wurtzite GaN in P6₃mc, Li-Sc pair (Li_{Ga}–Sc_{Ga}), charge 0, spin 1, about Cs symmetry, nucleus: Sc with 4 N at 2.02 to 2.11 Å, part of the defect, 4.61 Å from the atom with the most spin
functional: hybrid DFT (HSE06)
remark: transition-metal guests' couplings missed their lab check
principal ⁴⁵Sc hyperfine value (smallest in size): 0.34 MHz
principal ⁴⁵Sc hyperfine value (middle in size): 0.36 MHz
principal ⁴⁵Sc hyperfine value (largest in size): 4.08 MHz
core-polarization part of the isotropic ⁴⁵Sc hyperfine coupling: -0.43 MHz

o-HfO₂ in Pca2₁, substitutional Sc on the Hf site (Sc_{Hf}), charge 0, spin 1/2, about C1 symmetry, nucleus: Sc with 7 O at 2.11 to 2.31 Å, part of the defect, 2.16 Å from the atom with the most spin
functional: hybrid DFT (HSE06)
remark: transition-metal guests' couplings missed their lab check; a lower, rearranged state exists; the electron may be partly the host's own
principal ⁴⁵Sc hyperfine value (smallest in size): -14.1 MHz
principal ⁴⁵Sc hyperfine value (middle in size): -14.4 MHz
principal ⁴⁵Sc hyperfine value (largest in size): -15.2 MHz
core-polarization part of the isotropic ⁴⁵Sc hyperfine coupling: 1.46 MHz

MgO in Fm-3m, Ga on Mg's site next to Sc on Mg's site, charge +1, spin 1/2, about C2v symmetry, nucleus: Sc with 6 O at 2.09 to 2.12 Å, part of the defect, 3.07 Å from the atom with the most spin
functional: hybrid DFT (HSE06)
remark: transition-metal guests' couplings missed their lab check; this charge is never the stable one
principal ⁴⁵Sc hyperfine value (smallest in size): 4.31 MHz
principal ⁴⁵Sc hyperfine value (middle in size): 4.71 MHz
principal ⁴⁵Sc hyperfine value (largest in size): 6.23 MHz
core-polarization part of the isotropic ⁴⁵Sc hyperfine coupling: 0.61 MHz